formula	symmetry	system	theory	cell volume per atom [Å3/atom]
Sn₂PbS₃	P3̄m1, trigonal	under uniaxial strain of -0.75% in the [11̄00] direction	MACE-MPA-0 (machine-learned potential)	25.8
NiMn₇N₂	P4/mmm, tetragonal	-	MACE-MPA-0 (machine-learned potential)	10.5